Calculated properties

| crystal | space group | theory | result |
|---|---|---|---|
| trigonal KNaTeBr₆ | P312 | DFT (LDA) | average volume per atom 32.4 Å³ per atom |
| hexagonal Ti₄CuGaC₂ | P-6m2 | WC | computed E_g 0.00 eV |